DFT results

Within PBEsol on HSE06 geometries, the boron-nitrogen pair (BN–NB) in h-BN (defect charge -1, spin quantum number S = 1/2, quasi-C1 symmetry, lattice fixed at experiment) (remark: this charge is never the stable one) is found to have a spin population summed over all B atoms of 0.88 electrons and a spin population summed over all N atoms of 0.12 electrons.